Calculated properties

When holes in BaSbO2Cl (Cmcm) is calculated with r2SCAN + spin-orbit coupling, the Seebeck coefficient S at T = 900 K and doping concentration 1e+18 cm⁻³ is 770 μV K⁻¹, the Seebeck coefficient S at T = 900 K and doping concentration 1e+19 cm⁻³ is 572 μV K⁻¹, the Seebeck coefficient S at T = 900 K and doping concentration 1e+20 cm⁻³ is 373 μV K⁻¹ and the Seebeck coefficient S at T = 900 K and doping concentration 1e+21 cm⁻³ is 176 μV K⁻¹.
We ran HSE06 + spin-orbit coupling on holes in Ba2TeSe (R-3m) and found that its Seebeck coefficient S at T = 900 K and doping concentration 1e+18 cm⁻³ is 651 μV K⁻¹, its Seebeck coefficient S at T = 900 K and doping concentration 1e+19 cm⁻³ is 454 μV K⁻¹, its Seebeck coefficient S at T = 900 K and doping concentration 1e+20 cm⁻³ is 269 μV K⁻¹ and its Seebeck coefficient S at T = 900 K and doping concentration 1e+21 cm⁻³ is 127 μV K⁻¹.
When holes in Na2UF8 (I4/mmm) is calculated with HSE06 + spin-orbit coupling (remark: The holes are so heavy that they may hop rather than move in bands, which the calculation assumes), the Seebeck coefficient S at T = 900 K and doping concentration 1e+18 cm⁻³ is 848 μV K⁻¹, the Seebeck coefficient S at T = 900 K and doping concentration 1e+19 cm⁻³ is 650 μV K⁻¹, the Seebeck coefficient S at T = 900 K and doping concentration 1e+20 cm⁻³ is 452 μV K⁻¹ and the Seebeck coefficient S at T = 900 K and doping concentration 1e+21 cm⁻³ is 257 μV K⁻¹.
When electrons as charge carriers in α-Si$_3$N$_4$ (P31c) is calculated with HSE06 + spin-orbit coupling, the Seebeck coefficient S at T = 900 K and doping concentration 1e+18 cm⁻³ is -683 μV K⁻¹, the Seebeck coefficient S at T = 900 K and doping concentration 1e+19 cm⁻³ is -485 μV K⁻¹, the Seebeck coefficient S at T = 900 K and doping concentration 1e+20 cm⁻³ is -291 μV K⁻¹ and the Seebeck coefficient S at T = 900 K and doping concentration 1e+21 cm⁻³ is -128 μV K⁻¹.
When electrons as charge carriers in MoO$_3$ (Cmcm) is calculated with r2SCAN + spin-orbit coupling, the Seebeck coefficient S at T = 900 K and doping concentration 1e+18 cm⁻³ is -719 μV K⁻¹, the Seebeck coefficient S at T = 900 K and doping concentration 1e+19 cm⁻³ is -521 μV K⁻¹, the Seebeck coefficient S at T = 900 K and doping concentration 1e+20 cm⁻³ is -324 μV K⁻¹ and the Seebeck coefficient S at T = 900 K and doping concentration 1e+21 cm⁻³ is -133 μV K⁻¹.
When electrons in Y2Te4O11 (C2/c) is calculated with r2SCAN + spin-orbit coupling, the Seebeck coefficient S at T = 900 K and doping concentration 1e+18 cm⁻³ is -784 μV K⁻¹, the Seebeck coefficient S at T = 900 K and doping concentration 1e+19 cm⁻³ is -585 μV K⁻¹, the Seebeck coefficient S at T = 900 K and doping concentration 1e+20 cm⁻³ is -387 μV K⁻¹ and the Seebeck coefficient S at T = 900 K and doping concentration 1e+21 cm⁻³ is -190 μV K⁻¹.
We ran HSE06 + spin-orbit coupling on electrons as charge carriers in YLa$_3$S$_6$ (R$\bar{3}$) and found that its Seebeck coefficient S at T = 900 K and doping concentration 1e+18 cm⁻³ is -749 μV K⁻¹, its Seebeck coefficient S at T = 900 K and doping concentration 1e+19 cm⁻³ is -551 μV K⁻¹, its Seebeck coefficient S at T = 900 K and doping concentration 1e+20 cm⁻³ is -352 μV K⁻¹ and its Seebeck coefficient S at T = 900 K and doping concentration 1e+21 cm⁻³ is -148 μV K⁻¹.
We ran r2SCAN + spin-orbit coupling on hole carriers in Ca$_6$Si$_2$O (Fm$\bar{3}$m) (remark: The undoped crystal's own electrons and holes change the coefficient by 10 μV/K or more up to 10¹⁹ per cm³ at 600 K and up to 10²⁰ at 900 K, and the second set's often at heavier doping and lower temperature too. Those values, of which some even have their sign reversed, hang on the gap, and on giving electrons and holes the same relaxation time. r2SCAN usually makes a gap too narrow. HSE06 gives these bands a gap of 0.73 eV) and found that its Seebeck coefficient S at T = 900 K and doping concentration 1e+18 cm⁻³ is -221 μV K⁻¹, its Seebeck coefficient S at T = 900 K and doping concentration 1e+19 cm⁻³ is -198 μV K⁻¹, its Seebeck coefficient S at T = 900 K and doping concentration 1e+20 cm⁻³ is 218 μV K⁻¹ and its Seebeck coefficient S at T = 900 K and doping concentration 1e+21 cm⁻³ is 220 μV K⁻¹.
When hole carriers in Ruddlesden-Popper Ti$_3$Ca$_4$O$_{10}$ is calculated with r2SCAN + spin-orbit coupling (remark: The holes are so heavy that they may hop rather than move in bands, which the calculation assumes), the Seebeck coefficient S at T = 900 K and doping concentration 1e+18 cm⁻³ is 869 μV K⁻¹, the Seebeck coefficient S at T = 900 K and doping concentration 1e+19 cm⁻³ is 671 μV K⁻¹, the Seebeck coefficient S at T = 900 K and doping concentration 1e+20 cm⁻³ is 472 μV K⁻¹ and the Seebeck coefficient S at T = 900 K and doping concentration 1e+21 cm⁻³ is 274 μV K⁻¹.
We ran HSE06 + spin-orbit coupling on electrons as charge carriers in ScBiS$_3$ (R3c) and found that its Seebeck coefficient S at T = 900 K and doping concentration 1e+18 cm⁻³ is -660 μV K⁻¹, its Seebeck coefficient S at T = 900 K and doping concentration 1e+19 cm⁻³ is -462 μV K⁻¹, its Seebeck coefficient S at T = 900 K and doping concentration 1e+20 cm⁻³ is -268 μV K⁻¹ and its Seebeck coefficient S at T = 900 K and doping concentration 1e+21 cm⁻³ is -95 μV K⁻¹.
We ran r2SCAN + spin-orbit coupling on hole carriers in BeZn$_3$Te$_4$ (P$\bar{4}$3m) and found that its Seebeck coefficient S at T = 900 K and doping concentration 1e+18 cm⁻³ is 616 μV K⁻¹, its Seebeck coefficient S at T = 900 K and doping concentration 1e+19 cm⁻³ is 419 μV K⁻¹, its Seebeck coefficient S at T = 900 K and doping concentration 1e+20 cm⁻³ is 229 μV K⁻¹ and its Seebeck coefficient S at T = 900 K and doping concentration 1e+21 cm⁻³ is 89 μV K⁻¹.
We ran HSE06 + spin-orbit coupling on hole carriers in Ga$_2$CaAs$_2$ (P6$_3$/mmc) and found that its Seebeck coefficient S at T = 900 K and doping concentration 1e+18 cm⁻³ is 137 μV K⁻¹, its Seebeck coefficient S at T = 900 K and doping concentration 1e+19 cm⁻³ is 231 μV K⁻¹ and its Seebeck coefficient S at T = 900 K and doping concentration 1e+20 cm⁻³ is 95 μV K⁻¹.